DFT results

compound; space group; method; formation energy [eV/atom]
orthorhombic VLiSiO4; No. 62; r2SCAN+U; -2.77